First-principles data

When a monoclinic Pb4SSeTe2(0 1 0) slab [Cm, monoclinic] (4.4 Å film) is calculated with PET-OMAD-S (machine-learned potential), the surface energy σ is 0.25 J/m^2.

When a neutral vacancy on the aluminum sublattice (VAl) in orthorhombic In5Al [Cmmm, orthorhombic] (36-atom cell, Al-rich) is calculated with HSE06 (remark: doubtful: it includes the strain energy of another functional's geometry), the E_f is -0.10 eV.